First-principles data

At the HSE06 level, nitrogen on the oxygen site near the Al2O3/Al0.25Ga0.75N(0001) interface (Ga-face (0001) Al0.25Ga0.75N/amorphous Al2O3 interface 1, 1.0 Å on the a-Al2O3 side, bonded to 2 Al + 1 Ga) (remark: one site in one model; this method missed its lab check) shows a vertical CTL from q = 0 to q = -1 with respect to the Al0.25Ga0.75N VBM of 3.57 eV, an E_rel (q: 0 → -1, after the vertical transition) of 1.15 eV, a vertical CTL from q = -1 to q = 0 with respect to the Al0.25Ga0.75N VBM of 1.25 eV, an E_rel (q: -1 → 0, after the vertical transition) of 1.16 eV and a ΔQ (0/-1) of 2.5 amu^½ Å.

At the HSE06-D3(BJ)//r2SCAN+rVV10 level, the etch step (*Ge)2(*GeBr)GeBr + H2O(g) → (*Ge)2GeBr(OH) + *GeHBr (H2O breaking the Ge-Ge dimer bond) on Ge(100)-(2×1), with one Br on each dimer atom (1.28 nm² cell) (remark: not checked against measurements) shows an energy change on adsorption of the intact reactant (negative if bound) of -0.43 eV, a product energy minus the sum of the isolated reactant energies of 1.14 eV and a ΔE_rxn (separated reactants → product, best site found) of 0.85 eV.

At the PBEsol ΔSCF on r2SCAN+rVV10 geometries level, a surface O atom (bonded to H and 2 Hf, and to Ti of the adsorbate; 1.0 Å below the adsorbate-free surface's top heavy atom) beside the adsorbed product of the step O-H* + Ti(OiPr)4 → O-Ti(OiPr)3* + iPrOH on hydroxylated (-111) facet of m-HfO2 bearing 2.3 terminal and 2.3 bridging OH groups plus 2.3 adsorbed H2O per nm² (surface coverage 0.76 nm⁻²) (remark: its lab check passed, but had no case like this; the product may have lower forms) shows a BE(O 1s) relative to E_vac of the surface prior to adsorption (single-line experimental calibration) of 536.58 eV and an O 1s chemical shift referenced to the substrate's own O 1s line of 1.69 eV.

At the PBEsol ΔSCF on r2SCAN+rVV10 geometries level, a surface Zn atom (bonded to 4 O; 1.3 Å below the adsorbate-free surface's top heavy atom; one of 2 alike) beside the adsorbed product of the step O-H* + Ti(OiPr)4 → O-Ti(OiPr)3* + iPrOH on hydroxyl-covered wurtzite-type ZnO(0001) bearing 5.6 bridge-bonded OH groups per square nanometer (surface coverage 0.92 nm⁻²) (remark: its lab check passed, but had no case like this; the slab has an unscreened polarization field; the slab's own field lowers the top's lines by roughly 0.2 eV against the substrate's; its calibration, in a metal, may not carry over; the product may have lower forms) shows a BE(Zn 2p3/2) relative to E_vac of the surface prior to adsorption (single-line experimental calibration) of 1024.56 eV.

At the RPBE//rev-vdW-DF2 level, the conversion of adsorbed N2H4 and adsorbed iodine into adsorbed NH2NH and adsorbed HI on Cu(111) (remark: the path's real top is probably higher; a lower minimum lies just before the saddle; only an estimate, as no saddle converged) shows an activation barrier with respect to the separately adsorbed reactants of 1.98 eV.

According to r2SCAN, a Zn atom (neighbours O at 1.94, 1.96 and 2.01 Å; H at 1.78 Å; nearest metal In at 2.86 Å; 1.78 Å from the defect) at an O vacancy with one H 3.4 Å away (charge 0; as H on metal; the missing O was bonded to 1 In, 2 Ga and 1 Zn; the metals nearest to the vacant site are In at 1.8 Å, Zn at 2.0 Å, Ga at 2.5 Å, Ga at 3.2 Å and Ga at 3.3 Å) in amorphous phase of In-Ga-Zn-O with 1:2:1 cation stoichiometry (remark: a learned potential made the glass; this form is never the stable one in HSE06) has a s-channel spin population in the atom's projector augmented-wave sphere of 0.005 electrons, a spin-up minus spin-down p occupancy of the atom's PAW sphere of 0.022 electrons and a net spin of d character in the atom's projector augmented-wave sphere of 0.023 electrons.

According to HSE06, the complex formed by a Ga antisite on the As site and a Ga antisite on the As site (Ga_As–Ga_As) in zinc blende GaAs (charge -1, spin 1/2, about C1 symmetry, nucleus: As with 4 Ga at 2.44 to 2.47 Å, 3.93 Å from the atom with the most spin) (remark: sensitive to the k-mesh; the isotropic part lacks core polarization; in a test radical the isotropic part was over 25% off the all-electron value) has a smallest-magnitude principal value of the ⁷⁵As hyperfine tensor of 25.8 MHz, a ⁷⁵As hyperfine principal component A2 (ordered by magnitude) of 29.7 MHz and a largest-magnitude principal value of the ⁷⁵As hyperfine tensor of 110 MHz.

According to rev-vdW-DF2, the band of the antisymmetric Hf-O stretch of O bonded to C and Hf (one mode per cell) at the reacting site after the step O-H* + Hf(OEt)4 → O-Hf(OEt)3* + EtOH on low-cristobalite SiO2(101) (single-silanol coverage: 4.9 nm⁻²) (cell area 1.6 nm²) (remark: such values missed their lab check in r2SCAN+rVV10; the product may have lower forms) has a vibrational frequency in the harmonic approximation of 494 cm-1.

According to r2SCAN on HSE06 geometries, the complex formed by F incorporated on the O sublattice and Ca incorporated on the Zr sublattice (F_O–Ca_Zr) in monoclinic ZrO2 (P21/c) (charge 0, spin 1/2, on the O site with 3 Zr at a mean 2.09 Å, about C1 symmetry, nucleus: F with 2 Zr at 2.11 to 2.25 Å and 1 Ca at 2.23 Å, part of the defect, 2.95 Å from the atom with the most spin) (remark: this charge is never the stable one) has a net unpaired spin inside the atomic Voronoi polyhedron of 0.001 electrons.

At the r2SCAN level, an In atom (bonded to 5 O; 2.77 Å from the defect) at interstitial H (charge +1; as a hydroxyl; nearest metals Ga at 2.6 Å, In at 2.7 Å, In at 2.8 Å, In at 2.8 Å and Ga at 3.1 Å) in a-In-Ga-O (cation ratio In:Ga = 2:1) (remark: such values missed their lab check, which had only other elements; a learned potential made the glass) shows a ¹¹⁵In NQCC (C_Q) of 108 MHz and an asymmetry ηQ of the quadrupole coupling tensor of 0.79.

At the harmonic transition-state theory on optB88-vdW//rev-vdW-DF2 level, the decomposition of surface-bound MoO2Br2 to surface-bound MoOBr2 and O on Mo(110) with 23.2 coadsorbed B atoms per nm² (surface cell area 1.12 nm²) (remark: the same calculation in rev-vdW-DF2 missed its lab check on clean surfaces' barriers; may be too fast, as any rise to the separated fragments isn't counted) shows a log10 of the fraction of gas-phase collisions with the surface that lead to reaction at 300 °C of 0.0.

At the transition-state theory on RPBE with PBEsol's prefactor level, the isolated Pd adatom on Pt(111) at an A step (square microfacet) (remark: the same calculation in r2SCAN+rVV10 missed its lab check on barriers; the prefactor is assumed, and may be tenfold off) shows an interlayer mass-transport rate per path, exchange mechanism, downward, at 25 °C of 580 s⁻¹, an interlayer mass-transport rate per path, exchange mechanism, downward, at 100 °C of 48000 s⁻¹, an interlayer mass-transport rate per path, exchange mechanism, downward, at 250 °C of 7.5e+06 s⁻¹ and an interlayer mass-transport rate per path, exchange mechanism, downward, at 400 °C of 1.2e+08 s⁻¹.

According to RPBE//r2SCAN+rVV10, initially clean α-Al2O3(1-102) after 1:2 replacement of oxygen by fluorine (8.2 O nm⁻² replaced) (1.22 nm² surface cell) (remark: a rebuilt layer, which a real surface needn't reach) has a shift of the vacuum level from the unmodified surface, relative to the potential deep in the slab of 2.16 eV.

According to r2SCAN+rVV10 + transition-state theory with a kT/h prefactor, a Si dangling bond back-bonded to three O atoms near the interface of SiO2 on Si0.75Ge0.25(001) strained to Si (3.6 Å into the amorphous SiO2 from interface 2, total charge 0, reaction: Si-H + H2S → Si-SH + H2) (remark: one path at one site in one model; not checked against measurements) has a decadic logarithm of the forward rate constant in 1/s, corrected for zero-point energy, at 125 °C of -7.4 and a decadic logarithm of the forward rate constant in 1/s, corrected for zero-point energy, at 400 °C of 1.2.

At the r2SCAN level, a freestanding 0.36 nm (101) film of Os2Al3 (I4/mmm) (6 atomic planes, both surfaces truncated at the Al plane 0.59 Å above the next Al plane, current in the [010] direction at 300 K) (remark: not checked against measurements) shows a width-normalized ballistic conductance of 2.72 G₀/nm, a ballistic conductance per unit cross-sectional area of 0.579 ×10¹⁵ S/m², a conductance per unit cross section relative to bulk in the ballistic limit of 1.08 and a conductivity relative to bulk at the same constant relaxation time of 0.593.

At the r2SCAN molecular dynamics level, the recoil ejection of Si(NH2)2 from the surface of NH2/NH-terminated a-Si3N4, reconstructed, then dosed with HF at 1.7 nm⁻² (1.16 nm² cell, 0 K, one simulation of a 13.83 eV kick along the outward normal to the whole Si(NH2)2 unit, which is anchored by 2 Si-N bonds and whose Si sits 1.98 Å below the top atom) (remark: a learned potential made the glass) shows an Ek of Si(NH2)2 normal to the surface (t = 8.11 fs) of 11.46 eV, an Ek of Si(NH2)2 normal to the surface (t = 16.86 fs) of 7.71 eV, an Ek of Si(NH2)2 normal to the surface (t = 28.86 fs) of 3.84 eV, an Ek of Si(NH2)2 normal to the surface (t = 48.36 fs) of 1.19 eV, an Ek of Si(NH2)2 normal to the surface (t = 78.3 fs) of 0.67 eV and an Ek of Si(NH2)2 normal to the surface (t = 114.73 fs) of 0.57 eV.

At the PBE0-D3(BJ) on r2SCAN+rVV10 geometries level, the reaction Al-O + NH3 → Al-NH2 + H-O of one molecule with one Al-O bond in a-LaAlO3 (attack at Al with 4 O nearest neighbors, breaking a typical 1.76 Å bond to O, which has 2 Al and 1 La neighbors and bond angles of 120° and 134° with that bond) (remark: barely checked against measurements; a learned potential made the glass; other bonds change too; probably about 0.2 eV too low, to judge by coupled cluster on molecules; the search is unsure in glasses with a metal; the attacked bond doesn't fully break) shows a transition state energy ETS (referenced to the free gas and pristine glass) of 1.83 eV and an Ea (from the molecule's lowest state next to the bond) of 0.18 eV.

According to HSE06, the complex formed by substitutional Sn and substitutional N (Sn_Si–N_Si) in diamond cubic Si (Fd-3m) (net magnetization 1 μB (q = 0), 0 μB (q = -1)) (remark: from an extrapolated curve; such barriers missed their lab check, and real ones can be far lower) has an Eb,p (classical, CC diagram, q = -1 before capture) of 0.40 eV.

According to r2SCAN+rVV10, initially bare NbN(100), after replacing 7.7 N per nm² by O (0.78 nm² cell) (remark: a rebuilt layer, which a real surface needn't reach) has an E_vac − EF of 3.54 eV and a ΔWF vs. unmodified surface of 0.36 eV.

At the HSE06 level, the complex formed by Y incorporated on the Zr sublattice and Mg incorporated on the Hf sublattice (Y_Zr–Mg_Hf) in HfZrO4 (Pc) (ordered alloy, ground-state structure in each charge state) (remark: the pair may not be bound; its two charges lie on unlike sites or axes; not checked against measurements) shows a (-/3-) defect level above the top of the valence band of 1.35 eV, a pressure coefficient of ε(-1/-3) − EV of 7 meV/GPa and a d[EC − ε(-1/-3)]/dP of 4 meV/GPa.

According to r2SCAN+rVV10, a (001)-oriented polar orthorhombic Hf0.5Zr0.5O2 film (space group Pca2_1) between two short-circuited RuAl(110) electrodes (8 cation planes thick, ordered alloy, CsCl-type RuAl strained to fit the film, abrupt single-domain model, polarization counted from cubic fluorite, with 1/2 O added and 1/2 H added for each outermost cation at its top interface, polarized toward the top interface) (remark: not checked against measurements) has an E⊥ in the film (normal to the film plane, negative if opposing P) of 1.2 MV/cm.

At the r2SCAN+rVV10//rev-vdW-DF2 level, CH3CH(CH3)OH/Rh(111) with 1.9 acac nm⁻² preadsorbed (1.57 nm² cell, acac: acetylacetonate) (remark: the same calculation in rev-vdW-DF2 missed its lab check on clean surfaces; the slab's lower magnetic state isn't used) shows an adsorption energy E_ads (negative = bound) of -1.33 eV.

At the r2SCAN+rVV10 level, the reaction BH3(g) → BH2* + H* (dissociative adsorption) at the two atoms of one dimer (bare C and bare C) on diamond(001) (2×1), H-covered apart from the site (1.01 nm² surface cell) (remark: this method missed its lab check on barriers; no saddle was found) shows an E_act, measured from the start of the reaction coordinate of 0.00 eV.

According to r2SCAN, one impact of a neutral 75 eV Ar atom on bare W(110) (incident along the normal, on a line that passes 0.87 Å from W at the top and 0.84 Å from W 2.1 Å below the top, slab at 0 K) (remark: not checked against measurements; a longer run might end differently; one trajectory, not a mean) has a net energy change of the relaxed slab plus any departed species at rest, relative to the pristine slab and the free projectile of 3.50 eV.

According to r2SCAN, an O atom (bonded to 2 In and 2 Zn at 1.90 to 2.42 Å) in a-In-Zn-O (cation ratio In:Zn = 1:2) (undefected host, quenched structure no. 7) (remark: such values missed their lab check; a learned potential made the glass) has a C_Q(¹⁷O) of -2.23 MHz and an asymmetry ηQ of the quadrupole coupling tensor of 0.63.

At the HISS level, an O vacancy near the interface of SiO2 on the polar faces of 4H-SiC (model 3) (0.8 Å into the amorphous SiO2 from interface 1, the Si face, (0001), of 4H-SiC against SiO2, at a site bonded to 2 Si, Fermi level at the VBM of 4H-SiC, against O2 molecules) (remark: one site in one model; not checked against measurements) shows a ΔEf, charge state +2 of 4.71 eV, a ΔEf, charge state +1 of 5.62 eV and a ΔEf, charge state 0 of 4.77 eV.

According to rev-vdW-DF2, a 6-layer stack of WS2 in AbA BcB CaC AbA CaC BcB stacking (sites lettered from the bottom, anions in capitals) (remark: not checked against measurements) has a valence band edge Ev relative to the vacuum above the top surface of -5.269 eV and an E_CBM w.r.t. the vacuum above the top surface of -4.241 eV.

According to PBEsol on HSE06 geometries, an O vacancy (charge +2; 0.7 Å into the amorphous SiO2 from the interface at the Ga face (0001) of GaN; nearest its centre are N at 2.3 Å, Ga at 2.3 Å and Si at 2.4 Å) in a stack of SiO2 on the polar faces of GaN (remark: atoms' shifts narrowly missed their lab check; one small model of the interface) has an initial-state N 1s XPS shift produced by the defect at a single atomic site 2.3 Å from its center of 1.92 eV, an initial-state Ga 2p XPS shift produced by the defect at a single atomic site 2.3 Å from its center of 1.51 eV, an initial-state Si 2p XPS shift produced by the defect at a single atomic site 2.4 Å from its center of 2.34 eV, an initial-state Ga 2p XPS shift produced by the defect at a single atomic site 2.5 Å from its center of 1.28 eV, an initial-state O 1s XPS shift produced by the defect at a single atomic site 2.6 Å from its center of 2.11 eV and an initial-state O 1s XPS shift produced by the defect at a single atomic site 2.8 Å from its center of 2.15 eV.

At the PBEsol level, Ni3Al (Pm-3m) (L1₂, (111) plane, [1-10] shear direction, other stresses zero) (remark: this method missed its lab check) shows an ideal shear strength (ISS) taken as the first peak in true stress of 5.08 GPa and a normalized ideal shear strength τ_max/G of 0.076.

According to r2SCAN, Na_i at a perfect screw dislocation on the basal plane of GaN (P63mc) (Burgers vector 1/3⟨11-20⟩, line along ⟨11-20⟩, core structure: shuffle set, in the middle of a six-membered ring, one defect per 12.7 Å of line) has a nearest-neighbor distance of Na at the dislocation core, charge state +1 of 2.07 Å, a Löwdin Q(Na), core site, charge state +1 of 0.85 e, a distance r from the core center, most stable site, charge state +1 of 1.0 Å and an excess Voronoi volume, in the undecorated dislocation core, of the lowest-energy site for defect charge +1 of 2.3 %.

According to r2SCAN+rVV10, a single C atom adsorbed on Ir(100) has a nearest-neighbor Ir distance at the saddle point of the minimum-barrier hop of 1.84 Å, an adatom height at the transition state of the easiest hop, relative to the clean surface's outermost atom of 1.18 Å, a net atomic charge from Bader analysis at the saddle of the easiest hop of -0.39 e and an adatom spin moment magnitude (Hirshfeld) at the lowest-barrier hopping saddle point of 0.00 μ_B.

According to r2SCAN+rVV10 on rescaled rev-vdW-DF2 geometries, subsurface F_i beneath Al/Co-terminated CoAl(110) (F coverage 10.3 atoms/nm² (7 per cell), most weakly bound atom at its most stable site 2.15–4.3 Å below the surface, the rest staying adsorbed) (remark: the same calculation in rev-vdW-DF2 missed its lab check on pure metals; the slab may have a lower magnetic state; reference state: magnetic, but relaxed without spin; reference state: metastable, as a structure with another adatom moved lies lower) has a relative energy vs. surface F of 4.41 eV.